First-principles data

r2SCAN+rVV10 predicts that orthorhombic K2Se3 (Immm, No. 71) has a shear modulus of 18 GPa and an E-modulus of 45 GPa.

Boltzmann transport with scattering in proportion to the density of states (r2SCAN's bands fitted to HSE06's, with spin-orbit coupling) predicts that hexagonal YAs (P-6m2, No. 187) has a thermoelectric power of the undoped compound at 600 K, with relaxation time inversely proportional to the density of states of 78 μV/K, a Seebeck coefficient at 600 K and an electron concentration of 10²⁰ cm⁻³ with a scattering rate proportional to the density of states of 13 μV/K and a thermopower at p = 10²⁰ cm⁻³ and T = 600 K with a scattering rate proportional to the density of states of 15 μV/K.